First-principles data

At the r2SCAN+rVV10 level, Cl6 Na2 Te1 [R$\bar{3}$] shows an exfoliation energy normalised by in-plane area of 9.7 meV Å⁻², a layer exfoliation energy (ΔE$_{exf}$) of 44 meV per atom and a monolayer ionization potential of 7.62 eV.
According to r2SCAN+rVV10, Cl1 I1 Pu1 [P3m1] has an exfoliation energy normalised by in-plane area of 13.9 meV Å⁻², a layer exfoliation energy (ΔE$_{exf}$) of 68 meV per atom, a single-layer electronic density of states at the Fermi energy of 0.82 per eV per atom and a ΔV$_{vac}$ across the monolayer of 0.03 eV.
At the r2SCAN+rVV10 level, Au2 Ca1 Ge1 S2 Se2 [C2] shows an exfoliation energy normalised by in-plane area of 23.8 meV Å⁻², a layer exfoliation energy (ΔE$_{exf}$) of 135 meV per atom, a monolayer ionization potential of 6.17 eV and a depth of the monolayer conduction band minimum below the vacuum level of 3.75 eV.
At the r2SCAN+rVV10 level, F8 Ge1 Sn2 [C2/m] shows an exfoliation energy normalised by in-plane area of 12.6 meV Å⁻², a layer exfoliation energy (ΔE$_{exf}$) of 38 meV per atom, a monolayer ionization potential of 6.85 eV and a depth of the monolayer conduction band minimum below the vacuum level of 2.29 eV.
At the r2SCAN+rVV10 level, C$_5$H$_4$CdN$_2$O$_5$ [P2$_1$/c] shows an exfoliation energy normalised by in-plane area of 33.6 meV Å⁻², a layer exfoliation energy (ΔE$_{exf}$) of 53 meV per atom, a rigid-layer exfoliation energy of 75.5 meV Å⁻², a monolayer ionization potential of 6.67 eV and a depth of the monolayer conduction band minimum below the vacuum level of 3.03 eV.
At the r2SCAN+rVV10 level, Ca1 F10 Te2 [C2/c] shows an exfoliation energy normalised by in-plane area of 19.4 meV Å⁻², a layer exfoliation energy (ΔE$_{exf}$) of 32 meV per atom and a rigid-layer exfoliation energy of 28.0 meV Å⁻².
At the r2SCAN+rVV10 level, vanadium disulfide [C2/m] shows an exfoliation energy normalised by in-plane area of 21.5 meV Å⁻², a layer exfoliation energy (ΔE$_{exf}$) of 65 meV per atom, an E$_{exf}$ (lower-energy stacking) of 23.8 meV Å⁻², a monolayer work function of 5.72 eV and a M$_{tot}$ (monolayer) of 1 μB per formula unit.
According to r2SCAN+rVV10, La6Co2Pt [P-31m] has an exfoliation energy normalised by in-plane area of 53.5 meV Å⁻², a layer exfoliation energy (ΔE$_{exf}$) of 259 meV per atom, an E$_{exf}$ (lower-energy stacking) of 59.7 meV Å⁻², a single-layer electronic density of states at the Fermi energy of 0.83 per eV per atom and a monolayer work function of 2.73 eV.
According to r2SCAN+rVV10, GaSe2 [P-1] has an exfoliation energy normalised by in-plane area of 19.3 meV Å⁻², a layer exfoliation energy (ΔE$_{exf}$) of 86 meV per atom, a monolayer ionization potential of 4.88 eV and a depth of the monolayer conduction band minimum below the vacuum level of 3.80 eV.
According to r2SCAN+rVV10, Bi2 Pb1 S2 Se2 [R$\bar{3}$m] has an exfoliation energy normalised by in-plane area of 18.3 meV Å⁻², a layer exfoliation energy (ΔE$_{exf}$) of 39 meV per atom and a monolayer ionization potential of 6.17 eV.
According to r2SCAN+rVV10, Si1 Te4 V2 [P2$_1$/c] has an exfoliation energy normalised by in-plane area of 21.0 meV Å⁻², a layer exfoliation energy (ΔE$_{exf}$) of 71 meV per atom and a monolayer ionization potential of 4.94 eV.
According to r2SCAN+rVV10, Bi2 O10 Te2 W1 [C2/c] has an exfoliation energy normalised by in-plane area of 53.6 meV Å⁻², a layer exfoliation energy (ΔE$_{exf}$) of 122 meV per atom and a monolayer ionization potential of 6.15 eV.
At the r2SCAN+rVV10 level, Ge2O3 [R-3] shows an exfoliation energy normalised by in-plane area of 16.6 meV Å⁻², a layer exfoliation energy (ΔE$_{exf}$) of 34 meV per atom, a monolayer ionization potential of 6.29 eV and a depth of the monolayer conduction band minimum below the vacuum level of 1.88 eV.
At the r2SCAN+rVV10 level, C$_{14}$H$_{12}$F$_2$MnO$_6$ [P2$_1$/c] shows an exfoliation energy normalised by in-plane area of 13.7 meV Å⁻², a layer exfoliation energy (ΔE$_{exf}$) of 9 meV per atom, a rigid-layer exfoliation energy of 16.7 meV Å⁻² and a monolayer ionization potential of 5.18 eV.
At the r2SCAN+rVV10 level, BaRuGe [P4/nmm] shows an exfoliation energy normalised by in-plane area of 28.6 meV Å⁻², a layer exfoliation energy (ΔE$_{exf}$) of 93 meV per atom, a monolayer ionization potential of 2.40 eV and a depth of the monolayer conduction band minimum below the vacuum level of 2.35 eV.
According to r2SCAN+rVV10, carbon [R$\bar{3}$m] has an exfoliation energy normalised by in-plane area of 22.4 meV Å⁻², a layer exfoliation energy (ΔE$_{exf}$) of 59 meV per atom, a monolayer work function of 4.26 eV, a layer thickness between outermost atomic planes of 0 Å and a layer strain upon isolation from the bulk of 0.0 %.
At the r2SCAN+rVV10 level, Nb1 Pd2 Se3 [P2$_1$/m] shows an exfoliation energy normalised by in-plane area of 24.9 meV Å⁻², a layer exfoliation energy (ΔE$_{exf}$) of 84 meV per atom, a single-layer electronic density of states at the Fermi energy of 0.38 per eV per atom, a monolayer work function of 5.32 eV and a layer thickness between outermost atomic planes of 3.73 Å.
At the r2SCAN+rVV10 level, Ba6Au2Ga [Fmmm] shows an exfoliation energy normalised by in-plane area of 43.5 meV Å⁻², a layer exfoliation energy (ΔE$_{exf}$) of 238 meV per atom, a single-layer electronic density of states at the Fermi energy of 0.94 per eV per atom, a monolayer work function of 2.88 eV and a M$_{tot}$ (monolayer) of 0.99 μB per formula unit.
At the r2SCAN+rVV10 level, La2 S1 Se1 Te4 [Amm2] shows an exfoliation energy normalised by in-plane area of 23.8 meV Å⁻², a layer exfoliation energy (ΔE$_{exf}$) of 55 meV per atom, a single-layer electronic density of states at the Fermi energy of 0.16 per eV per atom, a monolayer work function of 4.94 eV and a layer thickness between outermost atomic planes of 8.98 Å.
At the r2SCAN+rVV10 level, Cl6 Na1 U1 [C2/m] shows an exfoliation energy normalised by in-plane area of 10.9 meV Å⁻², a layer exfoliation energy (ΔE$_{exf}$) of 57 meV per atom and a monolayer ionization potential of 7.30 eV.
According to r2SCAN+rVV10, Br3 Li1 Sn1 [Cmc2$_1$] has an exfoliation energy normalised by in-plane area of 12.4 meV Å⁻², a layer exfoliation energy (ΔE$_{exf}$) of 71 meV per atom and an E$_{exf}$ (lower-energy stacking) of 14.0 meV Å⁻².
According to r2SCAN+rVV10, YCoB [P4/nmm] has an exfoliation energy normalised by in-plane area of 121.2 meV Å⁻², a layer exfoliation energy (ΔE$_{exf}$) of 250 meV per atom, a single-layer electronic density of states at the Fermi energy of 0.34 per eV per atom, a monolayer work function of 3.46 eV and a M$_{tot}$ (monolayer) of 0.73 μB per formula unit.
According to r2SCAN+U+rVV10, CoI2 [P-3m1] has an exfoliation energy normalised by in-plane area of 14.2 meV Å⁻², a layer exfoliation energy (ΔE$_{exf}$) of 67 meV per atom and a monolayer ionization potential of 6.21 eV.
At the r2SCAN+rVV10 level, Hf3 Nb1 S8 [R$\bar{3}$m] shows an exfoliation energy normalised by in-plane area of 17.7 meV Å⁻², a layer exfoliation energy (ΔE$_{exf}$) of 65 meV per atom, an E$_{exf}$ (lower-energy stacking) of 19.4 meV Å⁻² and a single-layer electronic density of states at the Fermi energy of 0.18 per eV per atom.